DFT results

We ran r2SCAN+rVV10 on MoS2 [P63/mmc] (2H polytype, pure shear stress on the (10-10) plane in the [-12-10] direction) (remark: on a k-mesh that may miss the band edges) and found that its calculated energy gap Eg at a shearing strain of 0% is 1.02 eV, its calculated energy gap Eg at a shearing strain of 1.4% is 1.02 eV, its calculated energy gap Eg at a shearing strain of 3.5% is 1.02 eV, its calculated energy gap Eg at a shearing strain of 7% is 1.02 eV, its calculated energy gap Eg at a shearing strain of 10.5% is 0.95 eV and its calculated energy gap Eg at a shearing strain of 14% is 0.85 eV.
When an ordered alloy with Si substituting for 1 of 8 As atoms in GaAs [F-43m] (neutral Ga8As7Si supercell, space group F-43m, (111)[11-2] shear, all other stress components relaxed) is calculated with HSE06 on r2SCAN geometries (remark: on a coarse k-mesh that may miss the band edges), the HOMO–LUMO gap at the maximum r2SCAN stress (zero if the dopant introduces carriers) is 0.00 eV.
When BP [F-43m] (under [111] uniaxial tensile stress) is calculated with r²SCAN (remark: on a coarse k-mesh that may miss the band edges), the energy gap Eg at the strain of maximum r2SCAN stress is 0.80 eV.
When KTaO3 [Pm-3m] (cubic perovskite structure, in shear on (001) along [110], other stresses relaxed) is calculated with r²SCAN (remark: on a k-mesh that may miss the band edges; past the first instability in r2SCAN), the calculated energy gap Eg at a shearing strain of 28% is 1.25 eV, the calculated energy gap Eg at a shearing strain of 31.5% is 0.99 eV, the calculated energy gap Eg at a shearing strain of 35% is 0.74 eV, the calculated energy gap Eg at a shearing strain of 38.5% is 0.49 eV, the calculated energy gap Eg at a shearing strain of 42% is 0.23 eV and the calculated energy gap Eg at a shearing strain of 45.5% is 0.00 eV.
We ran HSE06 on r2SCAN geometries on an ordered alloy with Sb substituting for 1 of 8 N atoms in AlN [P63mc] (WZ structure, P3m1 Al8N7Sb cell, charge state q = 0, (10-10)[-12-10] shear loading, other σij = 0) (remark: on a coarse k-mesh that may miss the band edges) and found that its HOMO–LUMO gap at the maximum r2SCAN stress (zero if the dopant introduces carriers) is 2.03 eV.